Calculated properties

Calculations on tetragonal LaPt2ScZn(100) surface (I-4m2) (6.1 Å thick layer) with PBEsol yield a work function of 3.57 eV.
Calculations on tetragonal LaNi4Si2(101) surface (I4/mcm) (12.8 Å thick layer) with r2SCAN+rVV10 yield a work function of 3.66 eV.